Computed values

tetragonal intermetallic NbRu5CuAl5 [I-4m2, No. 119] by SevenNet-l3i5 (machine-learned potential) -> C44 63.66 GPa, Poisson's ratio (Voigt–Reuss–Hill average) 0.353, polycrystalline longitudinal elastic wave velocity v_l 5.909 km s⁻¹, speed of sound (shear waves, polycrystal) 2.819 km s⁻¹, elastic Debye temperature θ_D 390.7 K
tetragonal CeAsSb [P4/nmm, No. 129] by PET-OMat-S (machine-learned potential) -> C44 35.48 GPa, maximum zone-centre vibrational frequency of the computational cell 160.3 cm-1, Poisson's ratio (Voigt–Reuss–Hill average) 0.250, polycrystalline longitudinal elastic wave velocity v_l 4.179 km s⁻¹, speed of sound (shear waves, polycrystal) 2.412 km s⁻¹, elastic Debye temperature θ_D 270.6 K
tetragonal hafnium silicide Hf8Si [I4/mmm, No. 139] by MACE-MPA-0 (machine-learned potential) -> C44 59.90 GPa, Poisson's ratio (Voigt–Reuss–Hill average) 0.363, polycrystalline longitudinal elastic wave velocity v_l 3.641 km s⁻¹, speed of sound (shear waves, polycrystal) 1.690 km s⁻¹, elastic Debye temperature θ_D 205.7 K
tetragonal La2AgPtGa4Al8 [I4/mmm, No. 139] by PET-OMat-S (machine-learned potential) -> C44 45.91 GPa, Poisson's ratio (Voigt–Reuss–Hill average) 0.319, polycrystalline longitudinal elastic wave velocity v_l 4.700 km s⁻¹, speed of sound (shear waves, polycrystal) 2.422 km s⁻¹, elastic Debye temperature θ_D 299.4 K
rhombohedral intermetallic Mg4Pt2PdIn [R-3m, No. 166], fixed Mg4Pt2PdAg cell by PET-OMat-S (machine-learned potential) -> C44 29.00 GPa, Poisson's ratio (Voigt–Reuss–Hill average) 0.368, polycrystalline longitudinal elastic wave velocity v_l 4.141 km s⁻¹, speed of sound (shear waves, polycrystal) 1.892 km s⁻¹, elastic Debye temperature θ_D 249.2 K
Cu3AgGa5 [I-4m2] by PET-OMAD-S (machine-learned potential) -> C44 24.90 GPa, Poisson's ratio (Voigt–Reuss–Hill average) 0.385, polycrystalline longitudinal elastic wave velocity v_l 3.948 km s⁻¹, speed of sound (shear waves, polycrystal) 1.708 km s⁻¹, elastic Debye temperature θ_D 227.9 K
In2GaN3 [P-4m2] by GFN1-xTB (tight binding) -> C44 43.82 GPa, Poisson's ratio (Voigt–Reuss–Hill average) 0.312, calculated Vickers hardness (empirical relation) 5.413 GPa, polycrystalline longitudinal elastic wave velocity v_l 4.661 km s⁻¹, speed of sound (shear waves, polycrystal) 2.435 km s⁻¹, elastic Debye temperature θ_D 324.4 K
trigonal InAlPSb [P3m1, No. 156] by SevenNet-l3i5 (machine-learned potential) -> C44 21.00 GPa, Poisson's ratio (Voigt–Reuss–Hill average) 0.287, calculated Vickers hardness (empirical relation) 3.672 GPa, polycrystalline longitudinal elastic wave velocity v_l 4.362 km s⁻¹, speed of sound (shear waves, polycrystal) 2.382 km s⁻¹, elastic Debye temperature θ_D 258.9 K
rhombohedral intermetallic CoPd2Pt4 [R3m, No. 160] by MACE-MPA-0 (machine-learned potential) -> C44 47.98 GPa, Poisson's ratio (Voigt–Reuss–Hill average) 0.365, polycrystalline longitudinal elastic wave velocity v_l 4.296 km s⁻¹, speed of sound (shear waves, polycrystal) 1.978 km s⁻¹, elastic Debye temperature θ_D 268.6 K
tetragonal strontium silver germanide SrAg4Ge3 [P4/mmm, No. 123], fixed SrZn4Ge3 cell by MACE-MPA-0 (machine-learned potential) -> C44 18.15 GPa, Poisson's ratio (Voigt–Reuss–Hill average) 0.388, polycrystalline longitudinal elastic wave velocity v_l 4.024 km s⁻¹, speed of sound (shear waves, polycrystal) 1.719 km s⁻¹, elastic Debye temperature θ_D 213.4 K
tetragonal cesium beryllium arsenide CsBe4As3 [P4/mmm, No. 123] by MACE-MPA-0 (machine-learned potential) -> C44 25.20 GPa, Poisson's ratio (Voigt–Reuss–Hill average) 0.250, polycrystalline longitudinal elastic wave velocity v_l 4.159 km s⁻¹, speed of sound (shear waves, polycrystal) 2.402 km s⁻¹, elastic Debye temperature θ_D 297.7 K
Sc2S2Se [R-3m] by PET-OMat-S+D3(BJ) (machine-learned potential) -> C44 13.11 GPa, Poisson's ratio (Voigt–Reuss–Hill average) 0.258